Calculated properties

| compound | symmetry | theory | volume [Å³ per atom] |
|---|---|---|---|
| BaAuAs | P6_3/mmc, No. 194 | optPBE-vdW | 28 |